Compound & Symmetry & Method & Calculated smallest direct gap [eV] \\
\hline
InGaTe3 & P2_1/m & HISS & 0.458 \\